According to SOGGA, HfAuIn(110) surface (space group I4/mmm, tetragonal) (film 7.2 angstroms in thickness) has an electron work function of 4.18 eV.

At the HSE06 level, ScZr4In(010) surface (space group Cmmm, orthorhombic) (film 14.1 angstroms in thickness) shows an electron work function of 3.85 eV.

According to PBEsol, BaPt3(10-10) surface (space group R-3m, rhombohedral) (film 3.9 angstroms in thickness) has an electron work function of 3.24 eV.

According to HSE06, the (100) surface of V3PtN (space group C2/m) (13.2 Å film) has an electron work function of 4.90 eV.

According to LDA, La3Bi7(010) surface (space group Cmmm, orthorhombic) (film 13.1 angstroms in thickness) has an electron work function of 3.89 eV.

At the HSE06 level, TiRu6Al5(010) surface (space group Cmmm, orthorhombic) (film 6.3 angstroms in thickness) shows an electron work function of 4.75 eV.

According to HSE06, CoVS3(100) surface (space group P21/m, monoclinic) (film 5.8 angstroms in thickness) has an electron work function of 6.14 eV.

According to r²SCAN+SOC, Nb3TiC2Ge2(11-20) surface (space group P3m1, trigonal) (film 7.9 angstroms in thickness) has an electron work function of 3.94 eV.

At the mBEEF level, Ta3NbV(100) surface (space group C2/m, monoclinic) (film 19.8 angstroms in thickness) shows an electron work function of 3.65 eV.

According to HSE06, a (001)-oriented film of ZrIr4Sn6 (approximately 10 Å thick, indexed in the ordered unit cell, with Pb on the outermost Sn sites) (remark: doubtful: this k-mesh is coarse for a metal) has an electron work function of 4.26 eV.

According to PBEsol, Pt4Ag(10-11) surface (space group R-3m, rhombohedral) (film 9.5 angstroms in thickness) has an electron work function of 5.42 eV.

At the HSE06 level, Pt7Ag5(001) surface (space group C2/m, monoclinic) (film 13.7 angstroms in thickness) (remark: doubtful) shows an electron work function of 5.27 eV.

According to HSE06, a (110)-oriented film of TiRuRhZn (film thickness ~9 Å) has an electron work function of 4.56 eV.

At the PBEsol level, WRh3(001) surface (space group Pmmn, orthorhombic) (film 9.5 angstroms in thickness) shows an electron work function of 5.07 eV.

According to PBEsol+U, A-type Tb2O3(0001) surface (film 5.8 angstroms in thickness) (remark: doubtful: the run may have ended in a false, metastable or unconverged electronic or spin state) has an electron work function of 4.02 eV. In experiments on Tb2O3 (Ia-3), the work function is 2.1 eV (apparent (Richardson) work function, thermionic emission).

At the HSE06 level, Y3C(010) surface (space group Immm, orthorhombic) (film 7.4 angstroms in thickness) shows an electron work function of 2.58 eV.